Computed values

Calculations on the reaction Y(MeCp)3 → C18H20Y* + H* (by C-H scission; Y(MeCp)3 = tris(methylcyclopentadienyl)yttrium) at a full inhibitor layer of aniline (bound by aniline → C6H6N* + ½ H2; 2.7 per nm²) on bare W(110) slab (1.48 nm² cell) with optB88-vdW//r²SCAN+rVV10 (remark: not checked against measurements; the inhibitors move aside, over an unknown barrier) yield an energy of the transition state with respect to the separated reactants of 0.03 eV, an activation barrier relative to the adsorbed state of 1.26 eV, a ΔE‡ shift of the TS level by the inhibitor (inhibited − uninhibited, best site on each) of 3.00 eV and a reaction energy from the separated reactants to the adsorbed products of -0.62 eV.